- polar orthorhombic (Pca21) ZrO2 with Sc on 3.12% of the cation sites and Ta on 3.12% of the cation sites, stress-free, one quasi-random Zr30ScTaO64 cell, uniform polarization reversal with the polar and spacer layers swapping roles: GGA-PBEsol (remark: not checked against measurements) E$_{reversed}$ − E$_{initial}$ (dopants fixed in place) -0.3 meV per formula unit, spontaneous polarization P$_{s}$ (half the switched charge along c) 54.4 μC/cm2
- HfO$_{2}$:(Lu,Ta) in the polar Pca2₁ phase, on 12.5% and 12.5% of cation sites respectively, fully relaxed at zero stress, one Hf$_{24}$Lu$_{4}$Ta$_{4}$O$_{64}$ special quasirandom structure, uniform switching path that exchanges the polar and spacer layers: GGA-PBEsol (remark: not checked against measurements) E$_{reversed}$ − E$_{initial}$ (dopants fixed in place) -4.3 meV per formula unit, spontaneous polarization P$_{s}$ (half the switched charge along c) 54.0 μC/cm2
- HfO$_{2}$ in the polar orthorhombic Pca2_1 structure with La replacing 3.12% and Sc replacing 3.12% of the cations, charge-balanced by vacancies on 1.56% of the O sites, fully relaxed at zero stress, one Hf$_{30}$LaScO$_{63}$ special quasirandom structure, uniform switching path that exchanges the polar and spacer layers: GGA-PBEsol (remark: not checked against measurements) E$_{reversed}$ − E$_{initial}$ (dopants fixed in place) 16.9 meV per formula unit, spontaneous polarization P$_{s}$ (half the switched charge along c) 49.1 μC/cm2
- polar orthorhombic (Pca21) Hf0.5Zr0.5O2 with Sc on 12.5% of the cation sites and Nb on 12.5% of the cation sites, stress-free, one quasi-random Hf12Zr12Sc4Nb4O64 cell, uniform polarization reversal with the polar and spacer layers swapping roles: DFT-LDA (remark: not checked against measurements) E$_{reversed}$ − E$_{initial}$ (dopants fixed in place) 1.7 meV per formula unit, spontaneous polarization P$_{s}$ (half the switched charge along c) 58.0 μC/cm2
- HfO$_{2}$ in the polar orthorhombic Pca2_1 structure with Gd replacing 6.25% and Ce replacing 3.12% of the cations, charge-balanced by vacancies on 1.56% of the O sites, fully relaxed at zero stress, one Hf$_{29}$Gd$_{2}$CeO$_{63}$ special quasirandom structure, uniform switching path that exchanges the polar and spacer layers: GGA-PBEsol (remark: not checked against measurements) E$_{reversed}$ − E$_{initial}$ (dopants fixed in place) 22.3 meV per formula unit, spontaneous polarization P$_{s}$ (half the switched charge along c) 46.6 μC/cm2
- Y-substituted polar orthorhombic Hf$_{0.5}$Zr$_{0.5}$O$_{2}$ with Y on 6.25% of cation sites and 1.56% of the O sites vacant to compensate it, (111) film, -1% biaxial strain, Hf$_{15}$Zr$_{15}$Y$_{2}$O$_{63}$ SQS cell, homogeneous polarization switching via the tetragonal phase: r2SCAN+rVV10 (remark: not checked against measurements) E$_{reversed}$ − E$_{initial}$ (dopants fixed in place) 18.7 meV per formula unit, spontaneous polarization P$_{s}$ (half the switched charge along c) 50.5 μC/cm2, spontaneous polarization P$_{s}$ perpendicular to the film plane 29.7 μC/cm2
- Hf$_{0.5}$Zr$_{0.5}$O$_{2}$ in the polar orthorhombic Pca2_1 structure with Y replacing 6.25% and Ga replacing 6.25% of the cations, charge-balanced by vacancies on 3.12% of the O sites, fully relaxed at zero stress, one Hf$_{14}$Zr$_{14}$Y$_{2}$Ga$_{2}$O$_{62}$ special quasirandom structure, uniform switching path that exchanges the polar and spacer layers: r²SCAN (remark: not checked against measurements) E$_{reversed}$ − E$_{initial}$ (dopants fixed in place) 39.5 meV per formula unit, spontaneous polarization P$_{s}$ (half the switched charge along c) 36.9 μC/cm2
- polar orthorhombic (Pca21) HfO2 with Sr on 3.12% of the cation sites and compensating vacancies on 1.56% of the O sites, (001) film at +3% biaxial strain, one quasi-random Hf31SrO63 cell, uniform polarization reversal with the polar and spacer layers swapping roles: r2SCAN+rVV10 (remark: not checked against measurements) E$_{reversed}$ − E$_{initial}$ (dopants fixed in place) 9.2 meV per formula unit, spontaneous polarization P$_{s}$ (half the switched charge along c) 37.0 μC/cm2
- polar orthorhombic Hf$_{0.5}$Zr$_{0.5}$O$_{2}$ doped with 6.25% Y (cation-site basis) with both compensating (1.56%) and uncompensated (1.56%) vacancies on the O sites, 0 GPa, one Hf$_{15}$Zr$_{15}$Y$_{2}$O$_{62}$ quasirandom supercell, spatially uniform +P to −P switching, tetragonal pathway: GGA-PBEsol (remark: not checked against measurements) E$_{reversed}$ − E$_{initial}$ (dopants fixed in place) 13.1 meV per formula unit, spontaneous polarization P$_{s}$ (half the switched charge along c) 48.4 μC/cm2
- polar orthorhombic (Pca21) HfO2 with Sc on 3.12% of the cation sites and Nb on 3.12% of the cation sites, stress-free, one quasi-random Hf30ScNbO64 cell, uniform polarization reversal with the polar and spacer layers swapping roles: GGA-PBEsol (remark: not checked against measurements) E$_{reversed}$ − E$_{initial}$ (dopants fixed in place) -0.1 meV per formula unit, spontaneous polarization P$_{s}$ (half the switched charge along c) 54.5 μC/cm2
- polar orthorhombic (Pca21) HfO2 with C on 6.25% of the cation sites, stress-free, one quasi-random Hf30C2O64 cell, uniform polarization reversal with oxygen crossing the cation planes, through Pbcm: GGA-PBEsol (remark: not checked against measurements) E$_{reversed}$ − E$_{initial}$ (dopants fixed in place) 0.0 meV per formula unit, spontaneous polarization P$_{s}$ (half the switched charge along c) 71.9 μC/cm2
- HfO$_{2}$ in the polar orthorhombic Pca2_1 structure with Gd replacing 6.25% and Si replacing 3.12% of the cations, charge-balanced by vacancies on 1.56% of the O sites, fully relaxed at zero stress, one Hf$_{29}$Gd$_{2}$SiO$_{63}$ special quasirandom structure, uniform switching path that exchanges the polar and spacer layers: DFT-LDA (remark: not checked against measurements; includes an atom's hop to another site) E$_{reversed}$ − E$_{initial}$ (dopants fixed in place) 21.7 meV per formula unit, spontaneous polarization P$_{s}$ (half the switched charge along c) 47.1 μC/cm2
- polar o-Hf$_{0.5}$Zr$_{0.5}$O$_{2}$ co-doped with cation-site Gd (3.12%) and anion-site F (1.56%), fully relaxed at zero stress, one Zr$_{16}$Hf$_{15}$GdO$_{63}$F special quasirandom structure, uniform switching path that exchanges the polar and spacer layers: GGA-PBEsol (remark: not checked against measurements) E$_{reversed}$ − E$_{initial}$ (dopants fixed in place) 15.6 meV per formula unit, spontaneous polarization P$_{s}$ (half the switched charge along c) 52.8 μC/cm2
- Sc-substituted polar orthorhombic ZrO$_{2}$ with Sc on 6.25% of cation sites and 1.56% of the O sites vacant to compensate it, (001) film, +2% biaxial strain, Zr$_{30}$Sc$_{2}$O$_{63}$ SQS cell, homogeneous polarization switching with polar and spacer layers interchanged: DFT-LDA (remark: not checked against measurements) E$_{reversed}$ − E$_{initial}$ (dopants fixed in place) 8.8 meV per formula unit, spontaneous polarization P$_{s}$ (half the switched charge along c) 46.3 μC/cm2
- polar orthorhombic (Pca21) Hf0.5Zr0.5O2 with Sn on 6.25% of the cation sites and uncompensated vacancies on 1.56% of the O sites, stress-free, one quasi-random Hf15Zr15Sn2O63 cell, uniform polarization reversal with the polar and spacer layers swapping roles: r²SCAN (remark: not checked against measurements) E$_{reversed}$ − E$_{initial}$ (dopants fixed in place) 17.7 meV per formula unit, spontaneous polarization P$_{s}$ (half the switched charge along c) 47.4 μC/cm2
- polar o-HfO$_{2}$ co-doped with cation-site Nb (3.12%) and anion-site N (1.56%), fully relaxed at zero stress, one Hf$_{31}$NbO$_{63}$N special quasirandom structure, uniform switching path that exchanges the polar and spacer layers: r²SCAN (remark: not checked against measurements) E$_{reversed}$ − E$_{initial}$ (dopants fixed in place) 0.6 meV per formula unit, spontaneous polarization P$_{s}$ (half the switched charge along c) 52.5 μC/cm2
- polar orthorhombic (Pca21) Hf0.5Zr0.5O2 with Ge on 3.12% of the cation sites, stress-free, one quasi-random Zr16Hf15GeO64 cell, uniform polarization reversal with the polar and spacer layers swapping roles: DFT-LDA (remark: not checked against measurements) E$_{reversed}$ − E$_{initial}$ (dopants fixed in place) 0.2 meV per formula unit, spontaneous polarization P$_{s}$ (half the switched charge along c) 53.1 μC/cm2
- Hf$_{0.5}$Zr$_{0.5}$O$_{2}$:(Y,Nb) in the polar Pca2₁ phase, on 12.5% and 12.5% of cation sites respectively, fully relaxed at zero stress, one Hf$_{12}$Zr$_{12}$Y$_{4}$Nb$_{4}$O$_{64}$ special quasirandom structure, uniform switching path that exchanges the polar and spacer layers: GGA-PBEsol (remark: not checked against measurements) E$_{reversed}$ − E$_{initial}$ (dopants fixed in place) -6.5 meV per formula unit, spontaneous polarization P$_{s}$ (half the switched charge along c) 53.1 μC/cm2
- polar orthorhombic (Pca21) HfO2 with uncompensated vacancies on 1.56% of the O sites, (001) film at +2% biaxial strain, Hf32O63 cell, uniform polarization reversal through the tetragonal structure: GGA-PBEsol (remark: not checked against measurements; the tetragonal structure is no minimum here, so the path may pass by others) E$_{reversed}$ − E$_{initial}$ (dopants fixed in place) 0.0 meV per formula unit, spontaneous polarization P$_{s}$ (half the switched charge along c) 48.3 μC/cm2
- silicon-doped HfO$_{2}$ in the polar Pca2_1 phase, Si on 6.25% of cation sites, (111) film, +2% biaxial strain, Hf$_{30}$Si$_{2}$O$_{64}$ SQS cell, homogeneous polarization switching with polar and spacer layers interchanged: r2SCAN+rVV10 (remark: not checked against measurements; the polar phase is strongly distorted) E$_{reversed}$ − E$_{initial}$ (dopants fixed in place) -4.8 meV per formula unit, spontaneous polarization P$_{s}$ (half the switched charge along c) 29.8 μC/cm2, spontaneous polarization P$_{s}$ perpendicular to the film plane 17.1 μC/cm2
- wurtzite AlN with Sc on 41.7% of the cation sites, stress-free, one quasi-random Al28Sc20N48 cell, uniform polarization reversal through the layered hexagonal structure: r2SCAN+rVV10 (remark: not checked against measurements) E$_{reversed}$ − E$_{initial}$ (dopants fixed in place) -2.6 meV per formula unit
- polar orthorhombic (Pca21) ZrO2 with Ni on 3.12% of the cation sites and compensating vacancies on 1.56% of the O sites, stress-free, one quasi-random Zr31NiO63 cell, uniform polarization reversal through the tetragonal structure: GGA-PBEsol (remark: not checked against measurements) E$_{reversed}$ − E$_{initial}$ (dopants fixed in place) 20.1 meV per formula unit, spontaneous polarization P$_{s}$ (half the switched charge along c) 50.2 μC/cm2